DFT results

DFT (LDA) gives NiMn5 in P4/mmm (remark: doubtful) a net moment of 0.00 μB per atom.